[AM05] TiRuAgAl intermetallic (space group I-4m2, #119): density of states within about 0.2 eV of the Fermi energy = 0.743 states/eV per atom, average Fermi velocity = 3.214 10⁵ m/s
[PBEsol] ScPo (space group P63/mmc), (11-20) surface, 4.0 Å film: WF = 3.73 eV
[r2SCAN] Rh2Sb (space group Pnma), (100) surface, 5.7 Å film: WF = 4.65 eV
[HSE06] Ni2ZnAl2 (space group P4/mbm), neutral Al-on-Ni antisite, 30-atom cell, from the pure elements (remark: doubtful: it includes the strain energy of another functional's geometry): formation energy = 2.16 eV
[SevenNet-0 (machine-learned potential)] UPb2TeO8 (space group P21/c, #14), neutral O-site vacancy (site 3 of 4), 24-atom supercell, referenced to the pure elements: formation energy = 3.32 eV
[r2SCAN] ordered In0.125Ga0.25Al0.625As (space group Cm, #8), neutral Al-site vacancy (site 2 of 5), supercell size: 32 atoms: average displacement of first-nearest-neighbor atoms away from the defect site = -0.037 Å, max. displacement of host atoms = 0.101 Å
[r2SCAN] RbCl2F (space group Cm, #8), S atom occupying a F lattice site, 1/9 substitution: substitution energy = 3.25 eV
[HSE06] Fe5Pt4Pd (space group P4/mmm), (110) surface, 7.6 Å film (remark: doubtful: it includes the strain energy of another functional's geometry): surface energy γ = 1.94 J/m^2